crystal & case & theory & remark & result \\
\hline
amorphous SiO$_2$ with an areal fluorine density of 4.1 atoms/nm² & etch step (*O)2SiF2 + COF2(g) → (*O)SiF3 + *OCOF (COF2 breaking the Si-O back bond; once the site has reacted with 1 HF), site: Si, initial bonds: F 1.56 Å, F 1.57 Å, O 1.60 Å, O 1.60 Å, bond broken: 1.60 Å, cell area: 1.45 nm² & transition-state theory on HSE06-D3(BJ)//r2SCAN+rVV10 with a ωB97M-V cluster correction & r2SCAN+rVV10 missed its lab check on barriers; one patch of a glass that a learned potential made; one site of one small amorphous model; the surface is metastable, as it has a lower form & log10 of the rate of passage through the TS in s⁻¹ per free site from the gas-phase reactant at 1 Torr and 25 °C -29.2; log10 of the rate of passage through the TS in s⁻¹ per free site from the gas-phase reactant at 1 Torr and 250 °C -16.5; log10 of the rate of passage through the TS in s⁻¹ per free site from the gas-phase reactant at 1 Torr and 600 °C -9.5; log10 of the elementary-step rate constant in s⁻¹ from the adsorbed state at T = 25 °C -23.5; log10 of the elementary-step rate constant in s⁻¹ from the adsorbed state at T = 250 °C -8.7; log10 of the elementary-step rate constant in s⁻¹ from the adsorbed state at T = 600 °C -0.8 \\
Ge(111), with one F on each top Ge atom & etch step Br2(g) → Br (on a further Ge) + Br (on a further Ge), with the surface's Ge-Ge and Ge-Ge parted, and Ge-F formed, and Ge-F parted (the first reaction of Br2 near the Ge-Ge back bond of (*Ge)GeF3; once the site has reacted with 2 F2), 1.25 nm² cell & transition-state theory on HSE06-D3(BJ)//r2SCAN+rVV10 & r2SCAN+rVV10 missed its lab check on barriers; an adsorbed atom starts beneath the surface; another bond may react more easily & lg(r/s⁻¹) per free surface site at 25 °C, starting from the gas at a pressure of 1 Torr -15.8; lg(r/s⁻¹) per free surface site at 250 °C, starting from the gas at a pressure of 1 Torr -8.1; lg(r/s⁻¹) per free surface site at 600 °C, starting from the gas at a pressure of 1 Torr -3.9; log10 k$_{ads}$→TS (s⁻¹) at 25 °C, adsorbed state as reactant -9.2; log10 k$_{ads}$→TS (s⁻¹) at 250 °C, adsorbed state as reactant 0.1; log10 k$_{ads}$→TS (s⁻¹) at 600 °C, adsorbed state as reactant 5.0 \\